{"formula": "gas-phase ion-pair formation e⁻ + LaCl2(OMe) → LaCl2⁺ + OCH3⁻ + e⁻", "xc": "B2GP-PLYP-D3(BJ)//ωB97X-D3(BJ)", "remark": "not checked against measurements", "thermochemical threshold at 0 K [eV]": 9.41}
{"formula": "glassy Ga₂O₃", "case": "Ga atom (bonded to 5 O at 1.87 to 2.17 Å), defect-free, melt-quenched sample 4", "xc": "r2SCAN with semicore states", "remark": "such values missed their lab check; a learned potential made the glass", "⁷¹Ga quadrupolar coupling constant C_Q [MHz]": -21.6}
{"formula": "low-density a-InGaZnO₄ model with ρ = 5.24 g·cm⁻³", "case": "O atom (bonded to 1 In, 1 Ga and 1 Zn; 3.08 Å from the defect) at an O vacancy holding one H (charge +1; as H on metal; the missing O was bonded to 2 Ga and 1 Zn; nearest metals Ga at 1.8 Å, Ga at 1.9 Å, Zn at 2.6 Å, Zn at 3.0 Å and Zn at 3.2 Å)", "xc": "r2SCAN meta-GGA", "remark": "not checked against measurements; a learned potential made the glass; without the cell's charged background, about 0.2 eV higher per unit of positive charge; with the core hole its sign may differ", "O 1s BE shift (initial state only) vs. mean O BE of the defect-free film [eV]": -0.68, "initial-state O 1s core-level binding energy shift relative to the same atom in the defect-free structure [eV]": 0.06}
{"formula": "SiF₃* dissociation to SiF₂* and F* on NiSi(010) with mixed Ni/Si termination (indexed with b < a < c)", "xc": "rev-vdW-DF2", "TS F···Si distance (bond cleavage) [angstrom]": 2.21, "abs(ν_imag) at the TS, rigid slab [1/cm]": 75, "net adsorbate charge at the transition state from Bader analysis [e]": -0.58, "ZPE correction to the forward barrier [eV]": -0.04}
{"formula": "a-In–Ga–Zn–O with cation ratio In:Ga:Zn = 2:1:1", "case": "In atom (bonded to 5 O; 2.99 Å from the defect) at interstitial H (charge -1; as a hydroxyl; nearest metals Zn at 2.4 Å, Zn at 2.5 Å, In at 2.6 Å, In at 2.8 Å and In at 3.0 Å)", "xc": "HSE06 on r2SCAN geometries", "remark": "such values missed their lab check, which had only other elements; a learned potential made the glass; metals trap two of the electrons, and in HSE06 such forms are almost never as stable as charge +1", "¹¹⁵In NMR quadrupolar coupling parameter C_Q [MHz]": -124}
{"formula": "gas-phase dissociation BMeF⁺ → BF⁺ + CH3", "xc": "ωB97M-V//ωB97X-D3(BJ)", "remark": "not checked against measurements", "dissociation energy at 0 K [eV]": 6.36}
{"formula": "the aqueous cleavage of the Si-O bond of Si(OH)F2-OSiH3 (a cluster model of SiO2) by HF with H3PO4", "case": "3 further explicit waters, etchant at 1 mol/L, its parts already together, associative path", "xc": "LC-ωPBE-D3(BJ)/SMD//B3LYP-D4", "remark": "this method missed its lab check; the change with temperature is unreliable", "log10 k (Eyring, per bond, k in s⁻¹, 80 °C, 1 M preassociated etchant)": 4.4, "log10 k (Eyring, per bond, k in s⁻¹, 160 °C, 1 M preassociated etchant)": 4.0}
{"formula": "AlH(CH₃)Cl adsorbed on RhAl(110) exposing both Al and Rh atoms", "xc": "rev-vdW-DF2", "remark": "this method missed its lab check on binding energies", "ΔG_ads (harmonic approximation, 200 °C, 10 Pa) [eV]": -1.33, "ΔG_ads (harmonic approximation, 300 °C, 10 Pa) [eV]": -1.07, "ΔG_ads (harmonic approximation, 400 °C, 10 Pa) [eV]": -0.81}
{"formula": "process InHCl₂(g) + e⁻ → InCl₂(g) + H⁺(g) + 2e⁻", "xc": "ωB97M-V//ωB97X-D3(BJ)", "remark": "not checked against measurements", "thermochemical threshold at 0 K [eV]": 16.34}
{"formula": "clean (0001)-oriented α-Al₂O₃ surface", "case": "C atom (bonded to 3 H and C) of intact adsorbed EtCOOH, θ = 0.73 nm⁻²", "xc": "HSE06 ΔSCF on r2SCAN+rVV10 geometries", "remark": "at best metastable, as a reacted form is lower", "C 1s XPS binding energy referred to the vacuum level of the surface before adsorption and calibrated to a single measured peak [eV]": 290.85}
{"formula": "O1 Zn1", "case": "Au replacing Zn (Au_Zn), charge 0, spin 1/2, about Cs symmetry, nucleus: O with 3 Zn at 1.94 to 2.02 Å and 1 Au at 2.04 Å, 2.04 Å from the atom with the most spin, mean of 2 alike", "xc": "r2SCAN on HSE06 geometries", "¹⁷O C_Q [MHz]": -3.47, "net unpaired spin inside the atomic Voronoi polyhedron [electrons]": 0.089}
{"formula": "the reaction CH3CHCHCH2* → CH2CHCHCH2* + H* on Ru(0001)", "xc": "r2SCAN+rVV10//rev-vdW-DF2", "remark": "the same calculation in rev-vdW-DF2 missed its lab check", "barrier height from the adsorbed reactant to the transition state [eV]": 0.21}
{"formula": "MoOF₄ adsorbed on Mo(110) already carrying 8.0 O adatoms per square nanometre", "case": "1.12 nm² surface supercell", "xc": "rev-vdW-DF2", "remark": "the layer rearranges into a higher form than its reference, and a lower one may exist", "nearest-neighbor distance from adsorbate Mo to surface Mo [angstrom]": 2.58, "shortest F–Mo bond length between adsorbate and surface [angstrom]": 2.11, "shortest O–Mo bond length between adsorbate and surface [angstrom]": 2.08, "largest Mo-F bond length inside the adsorbate [angstrom]": 2.06, "Mo-O bond length of the adsorbed species [angstrom]": 2.21}
{"formula": "the gas-phase abstraction NbBr5 + SiCl3 → NbBr4 + SiBrCl3", "xc": "ωB97X-D3(BJ)", "ΔS_r(T = 298 K, P = 1 bar) [J/(mol K)]": 5.7, "zero-point energy difference (products minus reactants) [kJ mol⁻¹]": 1.8}
{"formula": "gas-phase DEA reaction Mo(O)H₂ + e⁻ → Mo(O)H⁻ + H", "xc": "CCSD(T)//ωB97X-D3(BJ)", "remark": "not checked against measurements; some of this molecule's thresholds have a large triples correction; a ground state's spin is unsure", "thermochemical threshold at 0 K [eV]": 1.77}
{"formula": "the gas-phase dissociation Cu(vtms)⁺ (rearranged) → Cu⁺ + SiMe3(vinyl)", "case": "vtms: vinyltrimethylsilane", "xc": "ωB97M-V//ωB97X-D3(BJ)", "remark": "not checked against measurements", "dissociation energy at 0 K [eV]": 2.75}
{"formula": "short-circuited Pt(111)/wurtzite Al₀.₆₇Sc₀.₃₃N(0001)/Pt(111) capacitor", "case": "8 cation planes thick, ordered alloy with zigzag chains of the rarer cation, fcc Pt strained to fit the film, abrupt single-domain model, with Al in place of all the outermost cations at its top interface, polarized toward the top interface, at the interface that the polarization points toward", "xc": "r2SCAN+rVV10", "remark": "not checked against measurements", "surface density of contacts between the film's Al and the electrode's Pt [per nm²]": 21.7, "shortest distance from a film aluminum atom to an electrode platinum atom [angstrom]": 2.49, "mean contact distance between the film's aluminum and the electrode's platinum atoms [angstrom]": 2.73}
{"formula": "Si₀.₅Ge₀.₅(100) (2×1) reconstruction with one Cl on each atom of the dimers", "case": "etch step (*Si)SiCl3 + H(g) → *Si• + SiHCl3(g) (H• breaking the last Si-Si back bond; once the site has reacted with 2 Cl2), surface unit cell of 1.22 nm²", "xc": "r2SCAN+rVV10", "remark": "includes the strain of a crowded layer; one random arrangement of the alloy; the saddle covers only part of the step", "zero-point correction to the activation barrier from the adsorbed state [eV]": 0.04, "ΔZPE of the transition state relative to the separated reactants [eV]": 0.06}
{"formula": "gas-phase reaction Zr(NHiPr)(NMe2)3 → Zr(NH2)(NMe2)3 + propene", "xc": "transition-state theory on PBE0-D3(BJ)", "remark": "not checked against measurements", "log10 of the high-pressure-limit rate constant in s⁻¹ at 200 °C": -17.4, "log10 of the high-pressure-limit rate constant in s⁻¹ at 300 °C": -12.1, "log10 of the high-pressure-limit rate constant in s⁻¹ at 400 °C": -8.3}
{"formula": "Si2N2O", "sg": "Cmc21", "case": "Ti on Si's site, charge -1, spin 1/2, about C1 symmetry, nucleus: Si with 1 O at 1.63 Å and 3 N at 1.67 to 1.74 Å, 3.01 Å from the atom with the most spin", "xc": "r2SCAN on HSE06 geometries", "remark": "the isotropic part lacks core polarization", "A_iso(²⁹Si) [MHz]": -36.7, "²⁹Si anisotropic hyperfine parameter b (with A∥ = a + 2b) [MHz]": -1.64}
{"formula": "rhombohedral InGaZnO₄ (R3m) with Tl substituting for 25% of the In (3.1×10²¹ dopants per cm³)", "case": "undoped r2SCAN cell shape and volume, crystal with Ga layers distinct from Zn layers, periodically placed neutral dopants", "xc": "r2SCAN meta-GGA", "remark": "not checked against measurements", "average relative lattice constant change expected on relaxing the supercell [%]": 0.394, "stress-free strain along c [%]": 0.149, "strain ⊥ c expected on cell optimisation [%]": 0.516, "linear lattice dilation per unit dopant density [Å³]": 1.28, "theoretical strain-only band gap change ΔE_g on doping [eV]": -0.039}
{"formula": "freestanding (010)-oriented Hf₀.₅Zr₀.₅O₂ thin film 6 cation layers thick, cut from the ferroelectric orthorhombic Pca2_1 phase", "case": "P ∥ c, alt. Hf/Zr planes, O swapped for NH on both sides, 2 per side per 27 Å²", "xc": "r2SCAN+rVV10", "remark": "not checked against measurements", "longitudinal surface stress along the 5.06 Å edge of the surface cell (negative if compressive) [N/m]": -5.66, "surface stress perpendicular to the 5.06 Å cell edge (tensile positive) [N/m]": -0.75, "unsigned shear surface stress along the cell's 5.06 Å side [N/m]": 0.86}
{"formula": "amorphous In-Ga-Zn oxide (In:Ga:Zn = 3:1:2)", "case": "In atom (neighbours O at 2.07, 2.11, 2.15, 2.19, 2.28 and 2.54 Å; nearest metal Ga at 3.12 Å; 5.23 Å from the defect) at an O vacancy (charge +1; the missing O was bonded to 3 In; nearest metals In at 2.1 Å, In at 2.3 Å, In at 3.0 Å, Zn at 3.4 Å and Zn at 3.4 Å)", "xc": "r2SCAN meta-GGA", "remark": "not checked against measurements; a learned potential made the glass; it may ionize in a larger cell; this method's Ga and In couplings were 30 to 70% too small in two measured radicals; the isotropic part lacks core polarization; this form is never the stable one in HSE06", "A_iso(¹¹⁵In) [MHz]": 90.6, "¹¹⁵In hyperfine coupling tensor principal component (smallest in magnitude) [MHz]": 89.2, "¹¹⁵In hyperfine interaction along the principal axis of second-strongest coupling [MHz]": 89.8, "largest-magnitude principal value of the ¹¹⁵In hyperfine tensor [MHz]": 92.8}
{"formula": "α-cristobalite SiO₂(101) surface with a single-silanol density of 4.9 nm⁻²", "case": "reaction O-Hf(MeCp)2(OMe)* + H2O → O-Hf(MeCp)(OH)(OMe)* + MeCpH (co-reactant's ligand exchange; following O-H* + Hf(MeCp)2Me(OMe) → O-Hf(MeCp)2(OMe)* + CH4; the grafted Hf is bonded to one O of the surface), surface cell area 1.63 nm²", "xc": "transition-state theory on r2SCAN+rVV10", "remark": "this method missed its lab check on barriers; a higher saddle may lie on the way", "common logarithm of the barrier-crossing frequency per free site, in s⁻¹, from the gas at 1 Torr and 100 °C": -2.4, "common logarithm of the barrier-crossing frequency per free site, in s⁻¹, from the gas at 1 Torr and 200 °C": -1.4, "common logarithm of the barrier-crossing frequency per free site, in s⁻¹, from the gas at 1 Torr and 300 °C": -0.7, "common logarithm of the barrier-crossing frequency per free site, in s⁻¹, from the gas at 1 Torr and 400 °C": -0.3, "log10 of the surface reaction rate constant in s⁻¹, starting from the adsorbed state, at 100 °C": -0.7, "log10 of the surface reaction rate constant in s⁻¹, starting from the adsorbed state, at 200 °C": 2.2}
{"formula": "a-In–Ga–Zn–O with cation ratio In:Ga:Zn = 1:4:1", "case": "Ga atom (bonded to 5 O at 1.84 to 2.00 Å), defect-free, melt-quenched sample 2", "xc": "r2SCAN meta-GGA", "remark": "such values missed their lab check; a learned potential made the glass", "⁷¹Ga quadrupolar coupling constant C_Q [MHz]": 15.0, "η (EFG)": 0.84}
{"formula": "gas-phase dissociative electron attachment e⁻ + Ta(NtBu)H → TaH + NtBu⁻", "xc": "r2SCAN-D4//ωB97X-D3(BJ)", "remark": "not checked against measurements; a ground state's spin is unsure; lacks the spin-orbit correction", "thermochemical threshold at 0 K [eV]": 5.90}
{"formula": "4H-SiC", "sg": "P63mc", "case": "Cr on Si's site, 4H polytype, hexagonal (h) Si site, neutral, 2 unpaired electrons, 1e20 defects/cm³, averaged over directions", "xc": "HSE06 (partly with r2SCAN force constants) + T-matrix and Boltzmann transport", "remark": "the same calculation in r2SCAN missed its lab check; leaves out scattering by the defect's spin or reorientation; from a small supercell, whose images affect the defect strongly", "loss of lattice thermal conductivity (LTC) at 300 K [%]": 44, "additional thermal resistivity at 300 K [m K/kW]": 1.7}
{"formula": "mono-Cl-terminated Si(100)-(2×1) (one Cl bonded to each dimer atom)", "case": "etch step (*Si)2(*SiCl)Si• + C2F6(g) → (*Si)2(*SiCl)SiF + CF3(CF2)(g) (the dangling bond taking F from C2F6), surface unit cell of 1.18 nm²", "xc": "HSE06-D3(BJ)//r2SCAN+rVV10 with a ωB97M-V cluster correction", "remark": "not checked against measurements", "energy of adsorption before the reaction step (negative if bound) [eV]": -0.18, "ΔE_rxn (separated reactants → separated products) [eV]": -0.36, "ΔE from separated reactants to adsorbed products, prior to desorption [eV]": -0.57, "reaction energy of the product desorption step [eV]": 0.21}
{"formula": "bare Cu(111) surface", "case": "ordered monolayer of the thiol C12H10S (R-SH → RS* + ½ H2, R = biphenyl-4-yl), Γ = 4.55 molecules nm⁻², 2/cell", "xc": "rev-vdW-DF2", "remark": "not checked against measurements", "work function of the bare surface [eV]": 5.06}
{"formula": "gas-phase reaction SiH3(OiPr) → SiH4 + Me2CO", "xc": "transition-state theory on ωB97M(2)//PBE0-D3(BJ)", "remark": "not checked against measurements", "log10 of the high-pressure-limit rate constant in s⁻¹ at 200 °C": -19.1, "log10 of the high-pressure-limit rate constant in s⁻¹ at 300 °C": -13.5, "log10 of the high-pressure-limit rate constant in s⁻¹ at 400 °C": -9.6}
{"formula": "electron-impact ion-pair formation from gas-phase Cu(OAc)₂ yielding Cu(OAc)⁺ and OAc⁻", "xc": "ωB97M-V//ωB97X-D3(BJ)", "remark": "not checked against measurements", "thermochemical threshold at 0 K [eV]": 8.89}
{"formula": "5-layer stack of WSe2 in AbA BcB CaC BcB CaC stacking", "case": "atomic planes listed from the bottom, A/B/C for anions and a/b/c for cations", "xc": "r2SCAN+rVV10", "interplanar spacing across the van der Waals gap between layers 1 and 2 from the bottom [angstrom]": 3.276, "interplanar spacing across the van der Waals gap between layers 2 and 3 from the bottom [angstrom]": 3.269, "interplanar spacing across the van der Waals gap between layers 3 and 4 from the bottom [angstrom]": 3.270, "interplanar spacing across the van der Waals gap between layers 4 and 5 from the bottom [angstrom]": 3.278}